DFT results

formula  case  method  remark  ¹¹⁵In C_Q [MHz]  electric field gradient asymmetry parameter
low-density non-crystalline InGaZnO<sub>4</sub> (mass density 5.24 g/cm³)  In atom (bonded to 5 O at 2.08 to 2.21 Å), defect-free, quenched sample 4  DFT-r2SCAN  such values missed their lab check, which had only other elements; a learned potential made the glass  290  0.54